Simulation summary

crystal & space group & case & theory & remark & E_surf [J/m2] \\
\hline
HgZnSeTe & P3m1 & (11-20) surface, 12.9 Å film & SCAN & doubtful: it includes the strain energy of another functional's geometry & 0.20 \\